First-principles data

v2-sregTM predicts that a (10-10) film of Ti6Bi2P (about 12 Å thick (on the ordered crystal's own axes), with Ta for the outermost Ti) has a work function of 4.1 eV.
r²SCAN+SOC gives the Cu8In (1 0 0) surface in I4/mmm, no. 139 (7.8 Å film) (remark: doubtful) a work function of 4.5 eV.